Simulation summary

According to HSE06+BSE, tetragonal CdNaPO4 (I-4) ((100) in-plane biaxial strain of -1.5%) has an Eb (lowest direct exciton) of 1.204 eV, an EX (lowest bright state) of 4.542 eV and a RI at 589 nm (incl. excitons) of 1.673.
According to HSE12, orthorhombic ordered Sc0.75In0.25N (Pmmm) ((010) in-plane biaxial strain of -1.2%) has a theoretical lowest direct bandgap of 2.200 eV.
According to TASK, orthorhombic Cu2SiS2Te (Imm2) has a directional harmonic mean hole mass ⟨1/mh*⟩⁻¹ of 0.428 m0.
At the HSEsol level, tetragonal PdFe2Ti3 (P4/mmm) shows an average volume per atom of 13 Å^3/atom.
According to BLYP, monoclinic ordered Sc0.5Al0.25Ga0.25N (C2/m) ((001) in-plane biaxial strain of +2.4%) has an average volume per atom of 11 Å^3/atom.
According to r²SCAN, rhombohedral W5Nb2 (R-3m) ((0001) in-plane biaxial strain of +1%) has a density of states within about 0.2 eV of the Fermi energy of 0.369 states/eV per atom, an elastic strain energy of 4.141 meV/atom and a mean in-plane stress (negative in compression) of 4.219 GPa.
According to HSE, monoclinic Ga2AuAg3La2Mg2 (C2) has a theoretical energy band gap of 0.0 eV.
According to GGA-PBEsol, HfTi2SnC4 (P3m1) has a bulk modulus B of 153 GPa.
According to BEEF-vdW, rhombohedral AlTiH6 (R-3) (remark: doubtful: it relaxed to a cell whose proportions differ from the given one's by over 8%) has a density of states within about 0.2 eV of the Fermi energy of 0.716 states/eV per atom.
According to TASK, monoclinic ordered Cs0.5K0.5PO2 (C2) has an electron effective mass of 1.40 m0.
At the r²SCAN level, B19 PtNb (-1.6% [001] uniaxial strain) shows a maximum first-shell bond length around platinum of 2.898 Å and an average lateral strain of 0.455 %.
According to r2SCAN+D3(BJ), rhombohedral AlTe (R-3m) ((0001) in-plane biaxial strain of +1.5%, no out-of-plane cell relaxation) has an elastic strain energy of 4.010 meV/atom and a mean in-plane stress (negative in compression) of 1.330 GPa.
At the PET-OMat-S (machine-learned potential) level, Fe6SnGe (P4/mmm) shows a lowest Γ-point phonon frequency excluding acoustic modes (imaginary reported as negative) of 114.4 cm⁻¹.
According to r2SCAN+rVV10, rhombohedral CdB2TiO6 (R-3) has an average volume per atom of 10 Å^3/atom.
According to N12, RuCu8 (I4/mmm) (at 12 GPa) has a density of states within about 0.2 eV of the Fermi energy of 0.609 states/eV per atom.
At the GGA-PBEsol level, CaPb2Te3 (Immm) shows an average volume per atom of 33 Å^3/atom.